Calculated properties

Compound & Theory & Work function (WF) [eV] & ΔE$_{ord}$ [meV] & Work of separation W$_{sep}$ [J/m²] \\
\hline
Pd(100)/MgO/NiO/MgO stack under 1.2% compressive strain & VASP (PBE+U) & 3.51 & 79.3 & 0.670 \\